monoclinic erbium hafnium sulfide Er2HfS5 (C2/m) | r2SCAN+rVV10 | mean atomic volume: 24.5 Å^3/atom
TaNb3C4 (Pm-3m) | linear response in PBEsol | electron-phonon interaction constant λ: 0.78
hexagonal hafnium sulfide HfS(10-13) surface (P6_3/mmc) | r2SCAN | WF: 4.14 eV
HgCdAsBr (Pmma) | r2SCAN+rVV10 | electron effective mass for density of states calculations: 0.19 m_e | hole DOS mass: 2.30 m_e | minimum interband spacing to the next-higher band over near-edge electron states: 0.83 eV | electron effective mass in the lightest direction: 0.13 m_e | m*e along the heaviest axis: 0.29 m_e | magnitude of the exchange splitting of the conduction band edge: 0.00 eV
cubic indium telluride InTe3 (Im-3m) | r2SCAN+rVV10, from the Fermi surface | direction-averaged plasma frequency: 7.36 eV
rhombohedral lithium platinum aluminum oxide Li2PtAl3O6 (R-3m) | r2SCAN | ρ_calc: 6.08 g/cm^3 | decomposition energy (negative if stable): 10 meV atom⁻¹ | crystal binding energy relative to isolated atoms: 5.77 eV/atom | total density of states (TDOS) at EF: 0.04 per eV per atom
tetragonal Er-Sc-Zr-Ru compound ErScZr2Ru4 (P4mm) | r2SCAN | ΔEf: -0.66 eV/atom
CsGaTe2 (C2/c) | DD-r2SCANH with spin-orbit coupling | theoretical E_gap: 2.48 eV
monoclinic Ga4(O2)F10 (C2/m) | HSE06 | theoretical E_gap: 4.53 eV
ScHfB4 (C2/m) | PBEsol | ρ_calc: 7.56 g/cm^3 | decomposition energy (negative if stable): 4 meV atom⁻¹ | total density of states (TDOS) at EF: 0.21 per eV per atom
orthorhombic Ca-Al compound CaAl (Cmcm) | r2SCAN+rVV10 | ΔEf: -0.26 eV/atom
orthorhombic SrTcO3 | r2SCAN with the gap of HSE06, with independent particles | film k at 365 nm: 1.48 | refractive index n of the film at 365 nm: 3.63
Bi2MgO6 (P321) | r2SCAN | ρ_calc: 7.77 g/cm^3 | decomposition energy (negative if stable): 64 meV atom⁻¹ | crystal binding energy relative to isolated atoms: 3.93 eV/atom
monoclinic potassium titanium oxide K2Ti3O7 (P2_1/m), temperature: 300 | r2SCAN+U | phonon thermal conductivity in the c direction at 300 K from the BTE with r2SCAN+U force constants: 2.27 W/m-K
tetragonal Sc5GeTe4 (I4/m) | Eliashberg theory (on r2SCAN's linear response, with PBEsol's spin-orbit correction) | Sommerfeld coefficient γ (r2SCAN, SOC-corrected where applicable): 21.53 mJ/(mol K²) | superconducting transition temperature from anisotropic Eliashberg theory in r2SCAN, including any correction for spin-orbit coupling: 0.1 K | electron-phonon interaction constant λ: 0.34 | isotropic Eliashberg Tc: 0.0 K | λep⟨(ħω)²⟩ in r²SCAN, including any correction for spin–orbit coupling: 115 meV² | logarithmic average phonon frequency ω_log in r2SCAN, including any spin-orbit correction: 15.1 meV
rhombohedral Ag7Mg3Co7Pt3Au6O26 (R3), temperature: 300, grain: 50 | r2SCAN+U | maximum directional κL at 300 K from the r2SCAN+U phonon Boltzmann transport equation: 14.88 W/m-K | average lattice thermal conductivity of the isotopically pure crystal at 300 K (BTE, r2SCAN+U): 12.01 W/m-K | four-phonon contribution to the total scattering rate of heat-carrying phonons at 300 K (BTE, r2SCAN+U): 14.0 % | MFP above which phonons contribute half of κL at 300 K from the Boltzmann transport equation with r²SCAN+U: 123.3 nm | r2SCAN+U phonon thermal conductivity in the a direction at 300 K from Boltzmann transport theory: 10.39 W/m-K | lattice thermal conductivity along the b axis at 300 K (BTE, r2SCAN+U): 10.39 W/m-K